DFT results

DD-RSH-CAM run on InAl7N8 (Cm), potassium incorporated on the indium sublattice, chemically ordered alloy finished: distance from the K atom to its nearest neighbour, N (charge -1) = 2.26 Å, displacement of the K atom from the lattice site (charge -1) = 0.23 Å, distance from the K atom to its nearest neighbour, N (charge -2) = 2.34 Å, displacement of the K atom from the lattice site (charge -2) = 0.18 Å
DD-RSH-CAM run on alpha-Si3N4 (P31c), interstitial K (remark: this charge state isn't settled) finished: distance from the K atom to its nearest neighbour, N (charge -1) = 2.45 Å